* amorphous In-Ga-Zn-O (In:Ga:Zn = 4:1:1), In atom (bonded to 6 O at 2.12 to 2.28 Å) (the higher in coupling of 2 such), defect-free, quenched sample 6: LAK on r2SCAN geometries (remark: such values missed their lab check, which had only other elements; a learned potential made the glass) ¹¹⁵In quadrupolar coupling constant C_Q 169 MHz
* amorphous In-Zn oxide (In:Zn = 1:2), In atom (bonded to 5 O; 2.51 Å from the defect) at interstitial H (charge -1; as a hydroxyl; nearest metals Zn at 2.4 Å, Zn at 2.4 Å, Zn at 2.4 Å, Zn at 2.4 Å and In at 2.5 Å): LAK on r2SCAN geometries (remark: such values missed their lab check, which had only other elements; a learned potential made the glass; it may ionize in a larger cell; metals trap two of the electrons, and in HSE06 such forms are almost never as stable as charge +1) ¹¹⁵In quadrupolar coupling constant C_Q 307 MHz